| formula | space group | case | experiment | functional | remark | ionisation energy [eV] |
|---|---|---|---|---|---|---|
| ordered Cd<sub>0.5</sub>Hg<sub>0.5</sub>Br<sub>2</sub> | - | atomically thin sheet | - | PBE | - | 7.1 |
| trirutile magnesium tantalate(001) | - | 18.4 Å film | - | RPBE | - | 7.3 |
| monoclinic ordered InSbS<sub>1.5</sub>Te<sub>1.5</sub> | #8 | atomically thin sheet, 1 layer | - | PBE+D3(BJ) | doubtful | 5.2 |
| tetragonal Ga<sub>2</sub>AlP<sub>3</sub>(100) | #119 | 7.7 Å film | - | PBEsol | - | 5.5 |
| tetragonal ordered Hf<sub>0.5</sub>Ti<sub>0.5</sub>O<sub>2</sub>(100) | #119 | 3.9 Å film | - | WC | - | 7.1 |
| metacinnabar (mercury sulfide) | - | (110) surface, 4.2 Å film | HgS (phase not stated): ionisation energy 5.9 eV (photoelectric threshold) | PBEsol | - | 5.5 |
| Al2O3 | R3m | (11-20) surface, 9.0 Å film | - | PBEsol | - | 6.7 |
| α-cesium chloride(110) | - | 14.4 Å film | CsCl (Pm-3m): ionisation energy 7.71 eV (photoelectric threshold) | PBEsol | - | 5.4 |
| moganite (silica) | #15 | (001) surface, 3.4 Å film | SiO2 (amorphous): ionisation energy 9.4 eV | HSE06@PBE | - | 9.7 |
| zinc-blende aluminum arsenide(110) | #216 | 10.0 Å film | AlAs (F-43m): ionisation energy 6 eV | LDA | - | 5.5 |
| hexagonal TiSSe | #186 | atomically thin sheet, 4 layers | - | LDA | doubtful | 6.1 |
| HfO2 | P42/nmc | (100) surface, 8.8 Å film | - | PBE0@PBE | - | 6.6 |
| monoclinic SnPtS<sub>4</sub> | #12 | atomically thin sheet, 1 layer | - | LDA | - | 6.1 |
| Si<sub>4</sub>H | - | atomically thin sheet, with Cl for the outermost H | - | PBEsol | - | 5.6 |
| rhombohedral indium fluoride (InF<sub>3</sub>) | #167 | (11-20) surface, 13.5 Å film | - | r2SCAN+D4 | - | 10.0 |
| Ga2Al2N3As | Cm | (010) surface, 5.1 Å film | - | PBEsol | - | 5.3 |
| Al2PAs | P-4m2 | (100) surface, 9.9 Å film | - | LDA | - | 5.5 |
| antimony trisulfide (Sb<sub>2</sub>S<sub>3</sub>) | - | atomically thin sheet | - | r²SCAN | - | 5.7 |
| rhombohedral BiSbTe<sub>3</sub> | #160 | atomically thin sheet, 3 layers | - | r2SCAN+rVV10 | doubtful | 4.9 |
| GaAs | - | (10-10) film, about 10 Å thick, with P for the outermost As | - | HSE06@PBE | - | 5.6 |
| trigonal CaGaGeH(11-20) | #156 | 4.2 Å film | - | LAK | - | 4.2 |
| wurtzite cadmium oxide(10-10) | - | 9.3 Å film | - | r²SCAN | - | 5.7 |
| ferroelectric lithium niobate(11-20) | #161 | 10.3 Å film | - | PBEsol | - | 7.0 |
| anatase (titanium dioxide) | - | (110) surface, 4.0 Å film | TiO2 (anatase, I41/amd): ionisation energy 7.3 eV (valence band maximum relative to vacuum) | PBEsol | - | 6.0 |
| Mg5S4Te | I-4m2 | (100) surface, 8.3 Å film | - | LDA | - | 5.2 |
| 2H β-gallium selenide | - | atomically thin sheet, 1 layer | GaSe (phase not stated): ionisation energy 5.4 eV | revPBE+D3 | - | 5.7 |
| orthorhombic ordered Sn<sub>0.5</sub>Ge<sub>0.5</sub>O<sub>2</sub>(010) | #65 | 13.1 Å film | - | PBE | - | 7.4 |
| ZnGeN2 | R3m | (11-20) surface, 6.4 Å film | - | PBE | - | 5.6 |
| trigonal H<sub>2</sub>ZnO<sub>2</sub> | #164 | atomically thin sheet, 2 layers | - | PBEsol+D3(BJ)+U | - | 4.0 |
| trigonal InAlNSb(11-20) | #156 | 3.9 Å film | - | PBEsol | - | 5.1 |
| orthorhombic HPbOBr(100) | #62 | 7.3 Å film | - | LAK | - | 6.8 |
| trigonal Si<sub>3</sub>C(11-20) | #156 | 6.8 Å film | - | PBE | - | 4.7 |